crystal & space group & theory & remark & average electron effective mass [m_e] \\
\hline
cubic Rb3SeO4F & No. 215 & PBEsol & - & 0.59 \\
tetragonal NaAgGa2S4 & No. 121 & r2SCAN & - & 0.23 \\
tetragonal Na2LiGaI4 & No. 139 & LDA & - & 0.23 \\
tetragonal LiTaN2 & No. 122 & r2SCAN & - & 0.51 \\
GaVO4 & C2/m & WC & doubtful & 1.79 \\
cubic LiPbIrH6 & No. 216 & r2SCAN & - & 0.48 \\
rhombohedral CdZn4S3Te2 & No. 160 & vdW-DF-C09 & - & 0.11 \\
monoclinic Ag4Au4SeS3 & No. 8 & optB86b-vdW & - & 0.16 \\
KAlPH & P63mc & AM05 & - & 0.41 \\
orthorhombic MgGeF4 & No. 38 & LDA+SOC & - & 0.49 \\
AlIn3P2Sb2 & Cm & r2SCAN+SOC & - & 0.06 \\
Rb2KTcO4 & I-4 & PBEsol & - & 1.57 \\
PbZn4Se2Te3 & R3m & r2SCAN & - & 0.77 \\
cubic LiAg3ZrSe4 & No. 215 & r2SCAN & - & 0.30 \\
KNaCdS2 & P2/c & LMBJ & - & 0.59 \\
monoclinic zinc tantalate & No. 12 & r2SCAN+D3(BJ) & doubtful & 0.94 \\
cubic aluminum niobate & No. 216 & r2SCAN & - & 2.39 \\
monoclinic Li2Pb2Se3 & No. 12 & PBEsol & - & 0.19 \\
rhombohedral MgHgO2 & No. 166 & WC & - & 0.42 \\
KBeP & P-6m2 & PBEsol & - & 0.50 \\
tetragonal MoWS6 & No. 103 & TM & - & 0.41 \\
tetragonal AuGaSiSe4 & No. 82 & r2SCAN & - & 0.17 \\
Na2PtI2Br4 & P-1 & HSE06+D3(BJ) & - & 1.02 \\
monoclinic Ag2MnSiS3Se & No. 8 & PBEsol & doubtful & 1.59 \\
orthorhombic K2Ca2I5Br & No. 38 & r2SCAN & - & 0.66 \\
rhombohedral MgZnSe2 & No. 160 & GLLB-SC & - & 0.16 \\
orthorhombic Al2NP & No. 31 & TPSS & - & 0.24 \\
Pb3Zn2Te5 & I-4m2 & AK13 & - & 2.13 \\
MgZnO2 & R3m & LDA & - & 0.25 \\
rhombohedral LiLaS2 & No. 166 & PBEsol & - & 0.51 \\
rhombohedral HgZn4Te5 & No. 160 & TM & - & 0.07 \\
CsKMg2SbAs & Imm2 & r2SCAN+SOC & - & 0.18 \\